At the r2SCAN level, orthorhombic Sn2InNi2 (Pmmn, no. 59) shows a D(EF) of 0.29 per eV per atom.

At the r2SCAN level, tetragonal IrNi3Sr2As4 (P-4m2, no. 115) shows a first-neighbor distance r(Ni–As) of 2.39 angstrom, a first-neighbor distance r(Ir–As) of 2.51 angstrom and a first-neighbor distance r(Sr–As) of 3.20 angstrom.

According to r2SCAN, orthorhombic MnCa3N4 (Pmn21, no. 31) has a total magnetic moment per atom of 0.12 μB per atom.

According to r2SCAN, tetragonal RhFeLaP2 (I-4m2, no. 119) has a G-modulus of 39.7 GPa, a Young's modulus of 105 GPa, a Poisson's coefficient ν of 0.33, a crystal density of 6.87 g cm⁻³, a bulk modulus of elasticity of 95.8 GPa and an elastic anisotropy index Aᵁ of 1.3.

According to r²SCAN+U+rVV10, monoclinic SnTiCsCl6 (C2, no. 5) has a formation energy relative to the convex hull of 62 meV atom⁻¹, a crystal density of 2.95 g cm⁻³ and an energy of formation including the spin-orbit interaction of -1.725 eV/atom.

At the r²SCAN+rVV10 level, trigonal ZrInLiBr6 (P-31c, no. 163) shows a calculated energy band gap of 1.57 eV.

At the r²SCAN+U level, K2FeP2O7 (P-421m) shows an average volume of potassium atoms by Bader partitioning of 19.4 Å3, an average volume of iron atoms by Bader partitioning of 13.0 Å3, an average volume of phosphorus atoms by Bader partitioning of 3.0 Å3 and an average volume of oxygen atoms by Bader partitioning of 17.1 Å3.

According to r²SCAN+rVV10, C17H13NOS2 (P-1) has a hole effective mass at 20° from the normal to the ac plane of 1.7 mₑ, a hole effective mass mh* at 8° from [001] of 4.8 mₑ and a valence-band hole effective mass at an angle of 27° to a of 19 mₑ.

According to r²SCAN with spin–orbit coupling, C12H11ClN4O4 (P-1) has a spin-orbit-induced spin splitting in the valence band of 0.00 meV, a k-linear spin-splitting coefficient of the valence band of 0.00 eV Å, a spin splitting ΔCB of 0.00 meV and a conduction band spin splitting parameter αc of 0.00 eV Å.

According to r2SCAN, Ir3PtAl4 (P4/mmm) (remark: metallic, and in good metals electrons carry most of the heat) has a K/G of 2.24, a vl of 5.32 km/s, a S-wave velocity VS of 2.81 km/s, an average speed of sound of 3.14 km/s, a ΘD of 391 K and a κ_min of 1.1 W/m-K.

At the r2SCAN level, tetragonal Rh3MgLa2As4 (P-4m2, no. 115) shows an average La Bader charge of 1.58 e, an average Mg Bader charge of 1.60 e, an average Rh Bader charge of -0.63 e and an average As Bader charge of -0.72 e.

According to r²SCAN+rVV10 shifted to the HSE06 gap, orthorhombic CdTlBrCl2 (Cmcm, no. 63) has a direct absorption onset at α = 1 μm⁻¹ of 4.03 eV, a calculated blueshift of the absorption onset from the bandgap of 0.41 eV, a direct absorption onset at α = 10 μm⁻¹ of 4.21 eV, a linear absorption coefficient (direct transitions, 589 nm) of 0.00 per μm and a theoretical maximum power conversion efficiency of a 0.5 μm thick solar cell from direct absorption of 0.1 %.